Calculated properties

## Si(100)-(2×1), with one H on each dimer atom, band of the bend of SiH bonded to three Si (10 modes per cell) at the reacting site before the step Si-H* + MoOCl4 → Si-MoOCl3* + HCl, 1.2 nm² cell
r2SCAN+rVV10 results
position of the band's lowest-lying mode in the harmonic approximation: 599 cm⁻¹
harmonic frequency ω of the band's highest-frequency mode: 634 cm⁻¹

## ZrO2(001) (monoclinic phase), hydroxylated with 7.5 bridging OH/nm², etch step *Zr + *OH + HF(g) + NH3(g) → *Zr-F + H2O(g) + NH3(g) (HF turning OH into H2O, with NH3 as the proton's relay), 1.07 nm² supercell
HSE06-D3(BJ)//r2SCAN+rVV10 results
remark: not checked against measurements
energy change on co-adsorbing the two unreacted molecules (negative means bound): -1.24 eV
E_rxn (non-interacting products minus non-interacting reactants): 0.44 eV

## GaN (P63mc) with Ti on 6.25% of the Ga sites (2.7×10²¹ cm⁻³), periodic array of neutral dopants, at the undoped r2SCAN lattice, site symmetry m, no spin-orbit coupling
DFT (r2SCAN) results
remark: not checked against measurements; another form is close in energy, and other methods may prefer it; one dopant per cell can't show mixed charge states; dopant states pin the Fermi level, so the carrier count is an estimate
number of conduction-band electrons per donor: 0.10

## β-Si3N4(0001) with 6.0 NH2 and 6.0 NH per nm², band of the rock of NH2 bonded to Si (3 modes per cell) at the reacting site before the step N-H* + Mo(NtBu)2(NMe2)2 → N-Mo(NtBu)2(NMe2)* + HNMe2, 1.5 nm² cell
DFT-PBEsol results
remark: not checked against measurements
infrared intensity I⊥ (per cell, field perpendicular to the surface plane): 1.7 km/mol

## (In, Gd) co-doped layered hexagonal AlN with 12.5% In and 12.5% Gd on the cation sites, layers held flat, cell and ions relaxed to zero stress, single Al36In6Gd6N48 SQS cell
r2SCAN+rVV10 results
remark: not checked against measurements
lattice parameter a: 3.433 Å
cell length c: 4.447 Å

## Si DB with Si_2O backbonding near the HfSiO4/Si(001) interface, 0.6 Å into the Si from interface 2, the lower (001) face of Si against HfSiO4, total charge 0, reaction: Si-H + H′2 → Si-H′ + HH′
r2SCAN+rVV10 + transition-state theory with a kT/h prefactor results
remark: one path at one site in one model; the same calculation in HSE06 missed its lab check
lg(kf/s⁻¹), ZPE-corrected, at 125 °C: -12.3
lg(kf/s⁻¹), ZPE-corrected, at 400 °C: -1.8
base-10 logarithm of the reverse rate constant (s⁻¹) including zero-point energy at 125 °C: -12.8
base-10 logarithm of the reverse rate constant (s⁻¹) including zero-point energy at 400 °C: -2.1

## Ni at the coincidence boundary between Mo (110) and TiN (001), area per solute 0.84 nm², supercell with 12:10 surface cells, rotation angle 26.2°, in-plane strains in TiN of -1.9% and -4.1%
DFT (r2SCAN) results
remark: not checked against measurements; an idealized interface, with no sites tried inside the TiN; the fracture surfaces are metastable
solute free-surface segregation energy, Mo fracture surface vs bulk Mo substitutional site (negative if favourable): -2.16 eV

## intermetallic Al3Sc (No. 221), randomly distributed W_Al substitutional defects, c = 2.9/100 per lattice site, or 4% relative to Al sites only
DFT-PBEsol results
RMS atomic displacement from lattice sites: 0.05 Å
largest eigenvalue of the strain tensor relative to the volume-matched perfect crystal, in any cell, accurate to within 2 points: 0.3 %

## wurtzite AlN (No. 186), Ti(Al)–Hf(Al) pair, Q = +1, S = 1/2, point group ~Cs
r2SCAN on HSE06 geometries results
total spin population on the Al atoms: 0.06 electrons
total spin population on the Hf atoms: 0.05 electrons
total spin population on the N atoms: 0.12 electrons
total spin population on the Ti atoms: 0.78 electrons

## amorphous In-Ga-Zn oxide (In:Ga:Zn = 1:2:1), Ga atom (with a share of the trapped electrons; neighbours O at 1.92, 1.92 and 1.99 Å; nearest metal Zn at 2.44 Å; 1.73 Å from the defect) at an O vacancy holding one H (charge -1; as H on metal; the missing O was bonded to 2 In and 1 Ga; nearest metals Zn at 1.6 Å, Ga at 1.7 Å, In at 2.3 Å, In at 2.5 Å and In at 3.7 Å)
HSE06 on r2SCAN geometries results
remark: such values missed their lab check; a learned potential made the glass; metals trap two of the electrons, and in HSE06 such forms are almost never as stable as charge +1
C_Q(⁷¹Ga): -27.4 MHz
EFG asymmetry parameter η: 0.70

## gas-phase protolysis Pt(CH3)(NH2)(cod) + NH3 → Pt(NH2)2(cod) + CH4, cod: 1,5-cyclooctadiene
ωB97X-D3(BJ) results
ΔSr(T = 298 K, P = 1 bar): -21.5 J/(mol K)
zero-point energy correction to the reaction enthalpy: 0.8 kJ/mol

## Si2CN4 (No. 41), point defect Pt(i), optimal growth conditions for doping, Pt at 0 eV on a chemical-potential scale where the pure element is 0
r2SCAN with HSE06 band edges results
remark: a lower state may be missing; an unsure finite-size correction; not checked against measurements
defect formation energy at the valence band maximum (q = +3): 0.10 eV
defect formation energy at the valence band maximum (q = +2): -0.35 eV
defect formation energy at the valence band maximum (q = -3): 16.05 eV
defect formation energy at the valence band maximum (q = -4): 21.84 eV

## low-cristobalite SiO2(101) (single-silanol coverage: 4.9 nm⁻²), band of the torsion of OH bonded to Si (one mode per cell) at the reacting site before the step O-HfCl3* + MeOH → O-HfCl2(OMe)* + HCl (earlier: HfCl4 binds at O-H and loses Cl as HCl), 1.6 nm² supercell
rev-vdW-DF2 results
remark: not checked against measurements
infrared intensity I⊥ (per cell, field perpendicular to the surface plane): 3.0 km/mol

## reaction MoO2(acac)2(g) + 3/4 Al(CH3)3(g) → Mo(s) + 3/4 Al(acac)(CH3)2(g) + 1/2 CH2CCHCCH(g) + 9/2 HCHO(g), acac: acetylacetonate
rev-vdW-DF2 results
remark: this method missed its lab check, putting depositions too far uphill
ΔE_rxn (electronic): 6.92 eV
ΔrG at 200 °C, pi = 1 bar for every gas: 3.44 eV
ΔrG at 300 °C, pi = 1 bar for every gas: 2.80 eV
ΔrG at 400 °C, pi = 1 bar for every gas: 2.17 eV

## wet-chemical Si-Ge bond oxidation in SiGe (SiH(GeH3)2-GeH3 cluster) by aqueous H2O2 containing NH3, stepwise oxidation by 1 molar preassociated etchant with 3 added explicit waters
ωB97M-V/C-PCM//B3LYP-D4 results
remark: this method missed its lab check
relative Gibbs energy of the pre-reactive complex (25 °C, separated reactants as zero): 39.5 kJ/mol
activation free energy from the separated reactants to the first transition state (Si–O bond formation) at 25 °C: 66.8 kJ/mol
Gibbs free energy of the intermediate (adduct) relative to the separated reactants at 25 °C: 56.8 kJ/mol
Gibbs free energy of TS2 (Ge–O bond formation, Si–Ge and O–O bond cleavage) relative to the separated reactants at 25 °C: 83.0 kJ/mol
free energy of the product complex with respect to the isolated reactants at 25 °C: -374.6 kJ/mol

## O diffusing outward at the Si/Ti-terminated (131) surface of TiSi2 in the C54 structure, axes a < b < c, the most weakly bound atom of an adsorbed layer of 5.4 O atoms/nm² (4 per cell), with the others left on the surface, from its most stable site 2.15 to 4.3 Å deep to that up to 2.15 Å deep
BEEF-vdW + harmonic transition-state theory on rescaled rev-vdW-DF2 geometries and vibrations results
remark: not checked against measurements
log₁₀ rate constant (s⁻¹) at 200 °C: 12.3
log₁₀ rate constant (s⁻¹) at 300 °C: 12.4
log₁₀ rate constant (s⁻¹) at 400 °C: 12.5

## the reaction H2* → 2 H* on Si-terminated IrSi(011) (axes b < a < c) precovered with 8.9 Cl per nm², 1.57 nm² cell
r2SCAN+rVV10//rev-vdW-DF2 results
remark: not checked against measurements
ΔE of reaction with adsorbates at infinite separation: -1.37 eV

## hexagonal GaN, Ca(Ga)–Be(Ga) pair, charge -1, spin 1/2, about C1 symmetry, nucleus: N with 1 Be at 1.80 Å, 2 Ga at 1.96 to 1.98 Å and 1 Ca at 2.25 Å, with the most spin
hybrid DFT (HSE06) results
smallest-magnitude principal value of the ¹⁴N hyperfine tensor: -5.78 MHz
intermediate-magnitude principal value of the ¹⁴N hyperfine tensor: -6.25 MHz
largest-magnitude principal value of the ¹⁴N hyperfine tensor: 104 MHz
core-polarization correction to the ¹⁴N Fermi-contact hyperfine coupling: -37.4 MHz

## intermetallic TaAl3 (No. 139), D0_22, uniaxial-stress compression along [110], lateral stresses relaxed to zero
DFT (r2SCAN) results
remark: past the first instability in r2SCAN
frequency of the softest non-translational phonon mode in a small supercell under 14% compressive strain (negative values denote imaginary modes): -2.16 THz
frequency of the softest non-translational phonon mode in a small supercell under 16% compressive strain (negative values denote imaginary modes): -3.96 THz
frequency of the softest non-translational phonon mode in a small supercell under 18% compressive strain (negative values denote imaginary modes): -5.36 THz
frequency of the softest non-translational phonon mode in a small supercell under 20% compressive strain (negative values denote imaginary modes): -6.70 THz
frequency of the softest non-translational phonon mode in a small supercell under 30% compressive strain (negative values denote imaginary modes): -13.86 THz

## amorphous 5:1:6 indium-gallium-zinc oxide, In atom (bonded to 5 O; 3.65 Å from the defect) at interstitial H (charge -1; as a hydroxyl; nearest metals In at 2.7 Å, Zn at 2.7 Å, Ga at 2.8 Å, Zn at 2.8 Å and Zn at 3.3 Å)
LAK on r2SCAN geometries results
remark: such values missed their lab check, which had only other elements; a learned potential made the glass; it may ionize in a larger cell; metals trap two of the electrons, and in HSE06 such forms are almost never as stable as charge +1
¹¹⁵In quadrupolar coupling constant C_Q: 279 MHz

## H* elimination from adsorbed Ni(iPr-amd)2 to give Ni(CH3CH(CH3)NC(CH3)NC(CH3)CH3)(iPr-amd)* on Al/Ni-terminated NiAl(110) precovered with 4.9 C2H5/nm², 1.64 nm² cell, iPr-amd: N,N'-diisopropylacetamidinate
r2SCAN+rVV10//rev-vdW-DF2 results
remark: the same calculation in rev-vdW-DF2 missed its lab check on clean surfaces' barriers; the barrier may be too high, as the path starts above the reactants' lowest state; the clean surface was searched harder than the layer; it binds differently on the clean surface
ΔΔE_TS (covered − clean, each vs. gas phase): 1.72 eV

## amorphous In-Zn oxide (In:Zn = 5:1), O atom (of a hydroxyl; neighbours Zn at 2.04 Å (which has 5 O), In at 2.23 Å (5 O), In at 2.36 Å (6 O); H at 0.992 Å; 0.99 Å from the defect) at interstitial H (charge +1; as a hydroxyl; nearest metals Zn at 2.4 Å, In at 2.6 Å, Zn at 2.7 Å, In at 2.7 Å and In at 2.8 Å)
DFT (r2SCAN) results
remark: not checked against measurements; a learned potential made the glass; without the cell's charged background, about 0.2 eV higher per unit of positive charge; with the core hole its sign may differ
O 1s binding energy shift without final-state effects, relative to the O average in the defect-free film: 0.86 eV
O 1s BE shift (initial state only, same atom, defective minus pristine): 1.58 eV

## Co substituting for Al at the Σ3 (111)[1-10] symmetric tilt grain boundary in RuAl with the CsCl structure, one solute per 0.62 nm² of boundary area
DFT (r2SCAN) results
remark: not checked against measurements; the fracture surfaces are metastable
Rice-Wang embrittlement energy per solute atom, signed negative for embrittlers and positive for cohesion enhancers, solute at its lowest-energy site on either fracture surface: -0.38 eV
change in work of separation per unit area (solute at its most stable site on either fracture surface): -0.10 J m-2
free-surface segregation energy ΔE_seg^FS in RuAl, relative to the solute on a substitutional bulk site, for the most stable site on either fracture surface (negative = segregation favored): -0.57 eV

## baddeleyite-type HfO2, Sn(Hf)–Mg(Hf) pair, charge -1, spin 1/2, about C1 symmetry, nucleus: O with 3 Hf at 2.03 to 2.16 Å, 2.81 Å from the atom with the most spin
PBEsol on HSE06 geometries results
remark: this charge is never the stable one
Fermi contact hyperfine coupling a_iso of ¹⁷O: -4.64 MHz
anisotropic part b of the ¹⁷O hyperfine interaction (A∥ = a_iso + 2b): -9.82 MHz
quadrupolar coupling constant χ of oxygen-17: -1.11 MHz
net spin within the atom's Voronoi cell: 0.062 electrons

## N on O's site near the interface of amorphous Al2O3 on amorphous In3GaZn2O8, 0.1 Å into the amorphous In3GaZn2O8 from interface 1, at a site bonded to 1 Al + 1 Ga + 1 In, Fermi level at the VBM of amorphous In3GaZn2O8, against N2 molecules and O2 molecules
hybrid DFT (HSE06) results
remark: one site in one model; includes a wider rearrangement of the stack; an unsure charge correction; its depth differs with its charge; not checked against measurements
defect formation energy in charge state +3: -1.88 eV

## IrF* dissociation to Ir* and F* on Ir(111) at a preadsorbed B coverage of 23.3 nm⁻², 1.03 nm² surface supercell
rev-vdW-DF2 results
remark: this method puts whole depositions too far uphill; the surface itself rearranges; the search may have missed a lower arrangement of the layer
ΔE of reaction with adsorbates at infinite separation: -1.04 eV

## atomic sulfur (one atom) on free-standing perfect graphene
r2SCAN+rVV10 results
remark: r2SCAN+rVV10 missed the one such barrier measured; bonds of the sheet break open
saddle-point energy for passage through the sheet relative to the isolated atom: 9.02 eV

## rs-GaN with 4.17 cation% Be and 4.17 cation% Sn, cell and ions relaxed to zero stress, single Ga44Be2Sn2N48 SQS cell
DFT (LDA) results
remark: not checked against measurements
lattice parameter a: 4.203 Å

## zinc-blende GaAs (No. 216), S(As)–As(Ga) pair, minimum-energy configuration at every charge state
DFT (r2SCAN) results
lowest principal value of the defect elastic dipole, q = +1, Fermi energy at the valence-band maximum (expansion positive): -2.3 eV
middle of the three eigenvalues of the elastic dipole P, charge state q = +1, Fermi level pinned at the VBM, P > 0 for expansion: -2.3 eV
maximum principal elastic dipole, charge +1, EF − E_VBM = 0 (positive for expansion): 12.7 eV

## intermetallic AuAl2 (No. 225), Os diffusing by the vacancy mechanism, Al-site species + V_Al pair, chemical-potential range cut off by elemental precipitation or spontaneous vacancies, stability against other compounds not imposed
PBEsol on r2SCAN geometries results
remark: the same calculation in r2SCAN missed its lab check; diffusion in real samples may be far faster
diffusion activation energy at the equilibrium vacancy concentration under Au-rich conditions: 2.05 eV
diffusion activation energy at the equilibrium vacancy concentration under Al-rich conditions: 2.73 eV

## the intermediate in the aqueous cleavage of the Si-P bond of Si(OH)3-PH2 (a cluster model of phosphorus-doped silicon) by HF, 3 further explicit waters, etchant at 1 mol/L, associative path; at this point: adduct
B3LYP-D4/C-PCM results
r(Si–P_leaving): 2.282 Å
Si-F bond length (entering group): 1.750 Å
angle between the newly bound group and the leaving group at the reaction center: 88 deg

## near-interface Si dangling-bond defect backed by one Si and two O in SiO2 on Si(111), 1.4 Å into the amorphous SiO2 from interface 1, total charge 0, reaction: Si-H → bare Si + H in a nearby bond
RPBE results
remark: one path at one site in one model; the end is hardly a minimum; the products have a lower arrangement; the same calculation in HSE06 missed its lab check
activation energy for the reverse reaction, Ea,r: 0.00 eV
energy of reaction (final minus initial state): 3.19 eV